With r²SCAN, we obtain for Cr₅S₈(111̄) in C2/m, no. 12 (terminated by S over S and Cr) an on-site magnetic moment μ of the outermost Cr atoms of 2.53 μ_B.
With r2SCAN+rVV10, we obtain for P₂RbS₇V(101̄) in C2, no. 5 (terminated by S over P, S, S and RbVS) an on-site magnetic moment μ of the outermost V atoms of 1.64 μ_B.
Calculations on Nb₃NiSe₆(0001) in P6₃22, no. 182 (terminated by half a plane of Ni over 3 Se) with r²SCAN yield an on-site magnetic moment μ of the outermost Ni atoms of 0.82 μ_B.
With r²SCAN, we obtain for GdO₉Ta₃(101̄) in P2₁/m, no. 11 (terminated by 2 O over Gd and O) an on-site magnetic moment μ of the outermost Gd atoms of 6.78 μ_B.
With r²SCAN, we obtain for GdNi₄P₂(100) in P4₂/mnm, no. 136 (terminated by half a plane of Gd over Ni) an on-site magnetic moment μ of the outermost Gd atoms of 7.04 μ_B.
With r2SCAN+U, we obtain for AgFe₂Mo₃O₁₂(010) in P1̄, no. 2 (terminated by O over O and AgO) an on-site magnetic moment μ of the outermost Fe atoms of 3.42 μ_B.
With r2SCAN+U, we obtain for BaO₈V₃(001) in P2₁/m, no. 11 (terminated by O over Ba) an on-site magnetic moment μ of the outermost V atoms of 0.67 μ_B.
With r²SCAN, we obtain for Co₃Ni₂O₈(110) in C2/m, no. 12 (terminated by O over O and Ni) an on-site magnetic moment μ of the outermost O atoms of 0.40 μ_B, an on-site magnetic moment μ of the outermost Ni atoms of 1.42 μ_B and an on-site magnetic moment μ of the outermost Co atoms of 0.54 μ_B.